{"formula": "Cd2SnSiO6", "sg": "R3", "xc": "r²SCAN+D3(BJ)", "remark": "doubtful: it includes the strain energy of another functional's geometry", "energy relative to the composition-weighted average of CdSnO3 and CdSiO3 in their R32 forms [meV per atom]": -17.68}